Computed values

| crystal | symmetry | case | method | remark | result |
|---|---|---|---|---|---|
| TiTc | Pm-3m | - | r2SCAN | - | magnetization M 0.00 μB per atom |
| Pm-3m TiTc(110) on F-43m InAs(110), fit 3 | - | - | r²SCAN+rVV10 with HSE06 band edges | this method failed a lab check: a barrier's change between two metals on one substrate | n-type Schottky barrier height -0.597 eV; p-type Schottky barrier height 0.888 eV |
| Fm-3m KI(100) on Cmcm La3TaO7(100) | - | - | r²SCAN+rVV10 with HSE06 band edges | - | barrier height for holes going from the film to the substrate 0.100 eV; barrier height for electrons going from the substrate to the film -0.116 eV |
| MnNi5 | Cmmm | - | r2SCAN | - | incompressibility 197 GPa |
| cubic SrF2(111) grown on monoclinic HfS3(001) | - | - | r²SCAN+rVV10 | - | work of separation 0.300 J m⁻²; shortest nearest-neighbor distance across the interface 3.14 Å; interface dipole Δ 0.134 eV |
| tetragonal Ti4O5(100) grown on hexagonal Ru(10-10), coincidence cell 3 | - | - | r²SCAN+rVV10 | - | work of separation 3.83 J m⁻²; shortest nearest-neighbor distance across the interface 2.07 Å; contact potential difference Φ(film) − Φ(substrate) -2.09 eV |
| two-layer PbAs2Se4 | - | - | r²SCAN+rVV10 | - | k_n 36.9 GPa/nm; interlayer sliding stiffness 11.9 GPa/nm; interlayer gap d_gap (nucleus to nucleus) 2.88 Å |
| orthorhombic KO(110) grown on t-HfO2(101) | - | - | r²SCAN+rVV10 | - | work of separation 0.909 J m⁻²; shortest nearest-neighbor distance across the interface 2.06 Å; interface dipole Δ -2.70 eV |
| hexagonal Mg(10-10) grown on B1 NaH(100) | - | - | r²SCAN+rVV10 | this method failed a lab check: work of separation | work of separation 0.325 J m⁻² |
| body-centered cubic Na(110) grown on hexagonal ScTe(10-11) | - | - | r²SCAN+rVV10 | - | work of separation 0.805 J m⁻²; shortest nearest-neighbor distance across the interface 3.08 Å; contact potential difference Φ(film) − Φ(substrate) -1.10 eV |
| hexagonal LaSeF(10-14) grown on cubic CaSe(100), coincidence cell 2 | - | - | r²SCAN+rVV10 | - | work of separation 0.681 J m⁻²; shortest nearest-neighbor distance across the interface 2.24 Å; interface dipole Δ -0.109 eV |
| cubic ScPdSb(110) grown on cubic Si(110) | - | - | r²SCAN+rVV10 | - | work of separation 2.13 J m⁻²; shortest nearest-neighbor distance across the interface 2.46 Å; interface dipole Δ -0.958 eV |
| body-centered cubic Li(100) grown on tetragonal Ta2Se(001) | - | - | r²SCAN+rVV10 | - | work of separation 0.812 J m⁻²; shortest nearest-neighbor distance across the interface 2.51 Å; contact potential difference Φ(film) − Φ(substrate) -0.654 eV |
| CaF2-type NiSi2(110) grown on rhombohedral LiNbO3(11-20) | - | - | r²SCAN+rVV10 | - | shortest nearest-neighbor distance across the interface 1.68 Å |
| InP/Hg0.0625Mg0.9375S0.6875Te0.3125, coherently strained to (110)-oriented InP | - | - | HSE06 + spin-orbit coupling | - | barrier height for holes going from the first layer to the second layer 0.603 eV; calculated bandgap of the first layer 1.38 eV; calculated bandgap of the second layer 2.55 eV |
| Fm-3m Ag(111) on Pnma Ca2Ge(011), fit 2 | - | - | r²SCAN+rVV10 | this method failed a lab check: work of separation | work of separation 1.36 J m⁻² |
| rhombohedral KSmS2(10-11) grown on cubic ZnS(110) | - | - | r²SCAN+rVV10 | - | work of separation 0.317 J m⁻²; shortest nearest-neighbor distance across the interface 2.33 Å; interface dipole Δ -1.36 eV |
| chalcopyrite BeSnAs2 | I-42d | (213) surface | r²SCAN+rVV10 | may be polar | surface energy per unit area 1.10 J m⁻² |
| Cu27Ag13 | P1 | (001) face | r2SCAN | - | surface energy per unit area 1.30 J m⁻² |
| R-3 ZnTiO3(0001) on C2/c CaGa4O7(20-1) | - | - | r²SCAN+rVV10 | - | shortest nearest-neighbor distance across the interface 1.88 Å; interface dipole Δ 0.0347 eV |
| SrCd4Sn2 | P42/mnm | - | r2SCAN | - | volume 26.6 Å³ per atom |
| face-centered cubic Au(111) grown on cubic BeSe(110) | - | - | r²SCAN+rVV10 | this method failed a lab check: work of separation | work of separation 0.780 J m⁻² |
| 6H SiC(0001)B with a rhombohedral AgScO2(0001) overlayer | - | - | r²SCAN+rVV10 with HSE06 band edges | - | barrier height for holes going from the film to the substrate -1.52 eV; barrier height for electrons going from the substrate to the film -0.914 eV |
| Al0.6Zn0.4O0.95N0.24/GaN interface | - | - | r2SCAN | a learned potential made the glass | mass density of the insulator 3.55 g/cc; ion-clamped dielectric constant of the insulator 3.20 |
| FeAlSi | I4mm | - | r2SCAN | - | theoretical density 5.08 g/cc; energy above the convex hull of competing phases 39 meV/atom; cohesive energy E_c 4.54 eV atom⁻¹; DOS at the Fermi level 0.18 per eV per atom |
| P63/mmc Dy(10-10) on I4/mmm Ba2ZrS4(001) | - | - | r²SCAN+rVV10 with HSE06 band edges | this method failed a lab check: a barrier's change between two metals on one substrate; 4f levels left out | n-type Schottky barrier height -1.32 eV; p-type Schottky barrier height 2.68 eV |
| AlGa–SiO2 interface | - | - | r2SCAN | a learned potential made the glass | effective work function (EWF) 4.05 eV; electrode work function (WF) after interface cleavage 4.15 eV; work of adhesion W_ad for rigid separation 0.650 J m⁻² |
| YCu2Al5 | Immm | - | r2SCAN | - | r2SCAN work of adhesion to Mg(0001) 1.27 J m⁻²; interface energy γ_int with the (0001) face of magnesium from r²SCAN 0.37 J m⁻²; W_ad/W_coh with Mg(0001) (r2SCAN) 1.041 |
| CdS0.5625Se0.375Te0.0625/Hg0.125Cd0.0625Mg0.8125S0.75Te0.25, coherently strained to (001)-oriented Cd0.8125Mg0.1875S | - | - | HSE06 + spin-orbit coupling | - | barrier height for electrons going from the first layer to the second layer 0.751 eV; barrier height for holes going from the first layer to the second layer -0.0525 eV; calculated bandgap of the first layer 1.56 eV; calculated bandgap of the second layer 2.25 eV |
| body-centered cubic Na(110) grown on γ-Mg2GeO4(110) | - | - | r²SCAN+rVV10 | this method failed a lab check: work of separation | work of separation 1.95 J m⁻² |
| L12 VRh3(111) grown on tetragonal MoSi2(110) | - | - | r²SCAN+rVV10 | - | work of separation 4.91 J m⁻²; shortest nearest-neighbor distance across the interface 2.53 Å; contact potential difference Φ(film) − Φ(substrate) 1.11 eV |
| P-62m NaO(0001) on P-3m1 HfS2(0001) | - | - | r²SCAN+rVV10 | - | work of separation 0.374 J m⁻²; shortest nearest-neighbor distance across the interface 2.77 Å; interface dipole Δ -1.73 eV |